Computed values

Al2ScN3 (#8)
functional: GW (G0W0 from r2SCAN)
theoretical widest gap near the Fermi level: 4.908 eV
theoretical gap between filled and empty levels: 4.908 eV

Al8As3Sb5 (Pm)
functional: DD-RSH-CAM
theoretical widest gap near the Fermi level: 1.420 eV
theoretical gap between filled and empty levels: 1.420 eV

MoZr2B6 (#191), (10-10) surface, 4.6 Å thin film
functional: r2SCAN+SOC
density of states within about 0.2 eV of the Fermi level: 0.437 states/eV per atom

HgIn4SeTe2 (#10), neutral V_In center (next to 1 Hg, 2 Se and 3 Te), periodic cell with 32 atoms
functional: vdW-DF-cx
density of states within about 0.4 eV of the Fermi level: 0.380 states/eV per atom